Simulation summary

Compound, Symmetry, Theory, Remark, Static dielectric constant, experimental value
rhombohedral SrPbF4, "R-3m, No. 166", PBEsol, -, 16, -
B4 MgO, -, PBE, -, 6, "MgO (periclase, Fm-3m): static permittivity = 9.65 (at 1 MHz)"
tetragonal NaLiPtH4, "I-4m2, No. 119", PBE, -, 14, -
Sn2SiGeO8, Immm, PBEsol, -, 13, -
cubic Al3BAs4, "P-43m, No. 215", PBE, doubtful, 13, -
tetragonal Hf3ZrO8, "I-42m, No. 121", PBE, -, 149, -
cubic TiNiSi, "F-43m, No. 216", PBE, doubtful, 28, -
monoclinic In2GeSiO7, "Cm, No. 8", PBEsol, -, 11, -
tetragonal Ac4O4Br3Cl, "I4mm, No. 107", PBEsol, -, 14, -
tetragonal CsRb3Pt2Cl12, "P-4m2, No. 115", PBE, -, 7, -
tetragonal HfZr2TiO8, "P-42m, No. 111", PBE, -, 33, -
tetragonal ZnInGaTe4, "I-4, No. 82", PBE, doubtful, 14, -
monoclinic Mg2SnSiN4, "Pc, No. 7", r²SCAN, -, 9, -
ferroelectric LiTaO3, "R3c, No. 161", PBEsol, -, 41, static permittivity = 41
tetragonal MgZnO2, "P4/mmm, No. 123", PBE, doubtful, 18, -
monoclinic HfZrTi2O8, "P2, No. 3", PBE, -, 28, -
InGa2N3, Cmc21, PBEsol, doubtful, 12, -
monoclinic ScInGaAlN4, "Pm, No. 6", PBE, -, 12, -
tetragonal K2AlF5, "P4/mmm, No. 123", PBEsol, -, 6, -
cubic Li8Se3S, "Pm-3m, No. 221", PBEsol, -, 8, -
triclinic SiGeO4, "P1, No. 1", PBEsol, -, 4, -
cubic Al4MgZnO8, "F-43m, No. 216", PBE, -, 9, -
cubic CaMg3Se4, "Pm-3m, No. 221", PBEsol, -, 20, -
orthorhombic AlBPN, "I212121, No. 24", PBEsol, -, 19, -